Calculated properties

F6HfMn (Fm-3m), spins up-up-down-down; N12; theoretical band-gap energy 2.33 eV
Co2Fe5Ni (I4/mmm), +2% biaxial strain in the (001) plane, other dimensions held; BEEF-vdW; theoretical band-gap energy 0.00 eV